{"compound": "Pt2CdSi", "space_group": "Pmmn", "method": "r²SCAN", "ε2 at 0.5 eV excluding the intraband (Drude) term": 12, "ε2 at 0.75 eV excluding the intraband (Drude) term": 33, "ε2 at 1 eV excluding the intraband (Drude) term": 27, "ε2 at 1.25 eV excluding the intraband (Drude) term": 22, "ε2 at 1.5 eV excluding the intraband (Drude) term": 15, "ε2 at 2 eV excluding the intraband (Drude) term": 14}